Within r2SCAN+rVV10, the reaction O-AsCl2* + H2O → O-AsCl(OH)* + HCl (co-reactant's ligand exchange; following O-H* + AsCl3 → O-AsCl2* + HCl; the grafted As is bonded to one O of the surface) on α-cristobalite SiO2(101) slab with 4.9 single Si–OH groups per square nanometer of surface (1.63 nm² cell) is found to have a saddle-point distance R(H···Cl) of the bond formed in the reaction of 1.81 angstrom, a saddle-point distance R(As···O) of the bond formed in the reaction of 1.96 angstrom, a TS bond length of the scissile O-H bond of 1.06 angstrom and a TS bond length of the scissile As-Cl bond of 3.05 angstrom. Within r2SCAN+rVV10, the reaction PH3(g) + Cl* → PH2* + HCl(g) (exchange with a surface group; the molecule's H atom bonds to the surface group's Cl atom, and the rest of the molecule stays on the surface) at a surface Ga atom at the trench's edge on otherwise bare β2(2×4)-reconstructed GaAs(001) surface (a neighbouring As bears H, 2.55 nm² cell) is found to have a R(H-Cl) in the transition-state geometry, new bond of 1.52 angstrom, a TS bond length of the P–H bond that is cleaved of 1.86 angstrom, a TS bond length of the Ga–Cl bond that is cleaved of 2.41 angstrom and a lower bound on the magnitude of the imaginary frequency at the transition state of 640 cm⁻¹.